Simulation summary

hydroxyl-terminated beta-Ga2O3 (010) surface carrying 5.8 OH/nm² at terminal sites and 5.8 OH/nm² at bridging sites, Zn atom (in HOZn; bonded to O, and to 3 O of the surface) of the adsorbed product of the step O-ZnEt* + H2O → O-Zn(OH)* + C2H6 (earlier: ZnEt2 binds at O-H and loses Et as C2H6), coverage 0.73 per nm² | r2SCAN ΔSCF on r2SCAN+rVV10 geometries (remark: not checked against measurements; the product may have lower forms) | core-level Zn 2p3/2 binding-energy shift (relative to Zn bonded to 2 C in gaseous ZnEt2) -1.21 eV | initial-state part of the Zn 2p3/2 shift (relative to Zn bonded to 2 C in gaseous ZnEt2) -0.93 eV | final-state (screening) part of the Zn 2p3/2 shift (relative to Zn bonded to 2 C in gaseous ZnEt2) -0.28 eV
hydroxylated wurtzite ZnO(0001), with 5.6 bridging OH per nm², surface Zn atom (bonded to 4 O; 1.3 Å below the adsorbate-free surface's top heavy atom; one of 3 alike) beside reacted AlEt3 (split into C4H10Al (on O) and C2H5 (on Zn)), coverage 0.92 per nm² | r2SCAN ΔSCF on r2SCAN+rVV10 geometries (remark: its lab check passed, but had no case like this; the slab has an unscreened polarization field; the slab's own field lowers the top's lines by roughly 0.2 eV against the substrate's; other products may be lower) | core-level Zn 2p3/2 binding-energy shift (relative to the substrate's own line) 0.38 eV | initial-state part of the Zn 2p3/2 shift (relative to the substrate's own line) 0.18 eV
adsorbate-free Al(111), Zn atom (bonded to 7 Al of the surface) of the adsorbed product of the step ZnEt* → Zn* + Et* (earlier: ZnEt2 dissociates at its bond to Et), coverage 0.91 per nm² | PBEsol ΔSCF on r2SCAN+rVV10 geometries (remark: not checked against measurements; the product may have lower forms) | core-level Zn 2p3/2 binding-energy shift (relative to Zn bonded to 2 C in gaseous ZnEt2, after adding the adsorbate-free surface's work function) -2.64 eV
bare Co(0001), Zn atom (in CH3Zn; bonded to C, and to 3 Co of the surface) of reacted ZnMe2 (split into CH3Zn (on Co) and CH3 (on Co)), coverage 1.19 per nm² | r2SCAN ΔSCF on r2SCAN+rVV10 geometries (remark: not checked against measurements; other products may be lower) | core-level Zn 2p3/2 binding-energy shift (relative to Zn bonded to 2 C in gaseous ZnMe2, after adding the adsorbate-free surface's work function) -2.49 eV | initial-state part of the Zn 2p3/2 shift (relative to Zn bonded to 2 C in gaseous ZnMe2, after adding the adsorbate-free surface's work function) 0.71 eV | final-state (screening) part of the Zn 2p3/2 shift (relative to Zn bonded to 2 C in gaseous ZnMe2, after adding the adsorbate-free surface's work function) -3.20 eV